Computed values

crystal	space group	system	observed	functional	result
GeSi2N4	Pm	-	-	PBE	lattice constant a 7.803 Å; lattice constant b 2.986 Å; lattice constant c 7.813 Å
α-Co	P6_3/mmc	Fe_{Co}, 1 out of 36	-	PBEsol	lattice constant a 2.459 Å; lattice constant c 3.975 Å; mean distance from the doped site to its 12 nearest neighbours 2.462 Å; change in volume per atom 0.240 %
Bi3SbTe6	Cm	-	-	PBE+D3(BJ)	lattice constant a 7.541 Å; lattice constant b 4.360 Å; lattice constant c 20.30 Å
WSeTe	-	Cl substituting for Se in a sheet, 1 in 12	-	r2SCAN	lattice constant a 3.444 Å; height between the outermost atoms 3.467 Å; mean distance from the doped site to its 3 nearest neighbours 2.524 Å; change in area per atom 0.573 %
ordered CaSn0.5Ge0.5	-	slab cut parallel to the (010) plane, film thickness ~9 Å, plane indexed on the ordered lattice	-	PBEsol	lattice constant a 4.147 Å; lattice constant b 11.13 Å; mean distance to the nearest neighbour 2.874 Å; height between the outermost atoms 7.169 Å
ordered Hf0.5Zr0.5S2	C2/m	Bi_{Hf}, 1 out of 6	-	PBE+D3(BJ)	lattice constant a 13.02 Å; lattice constant b 3.661 Å; lattice constant c 6.335 Å; mean distance from the doped site to its 6 nearest neighbours 2.753 Å; change in volume per atom 0.940 %
Ti2AlN	P6_3/mmc	-	a = 2.99, c = 13.61 Å	PBE	lattice constant a 2.995 Å; lattice constant c 13.63 Å
Sr2TiTaO6	P4/mmm	Ba_{Sr}, 1 out of 8	-	PBEsol	lattice constant a 3.977 Å; lattice constant c 7.953 Å; mean distance from the doped site to its 12 nearest neighbours 2.847 Å; change in volume per atom 0.704 %
SnGeSi4	Cm	-	-	r2SCAN	lattice constant a 11.13 Å; lattice constant b 3.983 Å; lattice constant c 13.26 Å; density 3.432 g/cm³; mean distance to the nearest neighbour 2.396 Å; β of the conventional cell 91.60 °
GaBP2	R3m	-	-	r2SCAN	lattice constant a 3.528 Å; lattice constant c 17.61 Å
2H-WS2	P63/mmc	-	a = 3.154 Å (2H)	r²SCAN+rVV10	lattice constant a 3.170 Å; lattice constant c 12.49 Å
Ru2PAs	Pmn21	-	-	PBEsol	lattice constant a 3.200 Å; lattice constant b 5.617 Å; lattice constant c 6.241 Å; density 9.121 g/cm³; mean distance to the nearest neighbour 2.405 Å; shortest distance between two atoms 2.377 Å